Computed values

We ran r²SCAN+rVV10 on SiMe2(NMe2)2 adsorbed on bare cubic TaN(100), distorted (coverage 0.65 per nm², intact) (remark: partly dissociated, with a bond stretched by over 18%; the thin slab distorts; the surface is metastable, as it has a lower form) and found that its shortest adsorbate–surface C–Ta distance is 2.81 Å, its shortest adsorbate–surface N–Ta distance is 2.29 Å, its shortest adsorbate–surface H–Ta distance is 2.27 Å, its shortest adsorbate–surface Si–N distance is 1.78 Å, its largest Si-N bond length change upon adsorption is 0.338 Å and its largest Si-C bond length change upon adsorption is 0.029 Å.